First-principles data

With r²SCAN+rVV10, we obtain for Ag<sub>2</sub>PbZnS<sub>4</sub>(100) surface (I-4, #82) a valence band maximum below the vacuum level of 5.59 eV.

With r²SCAN+rVV10, we obtain for the (0001) surface of Mg3SiTe (R-3m) a valence band maximum below the vacuum level of 5.19 eV.

With r²SCAN+rVV10, we obtain for the (100) surface of Se5S (C2) a valence band maximum below the vacuum level of 5.43 eV.

With r²SCAN+rVV10, we obtain for Ca<sub>3</sub>TeSe<sub>2</sub>(010) surface (Pmmn, #59) a valence band maximum below the vacuum level of 4.60 eV.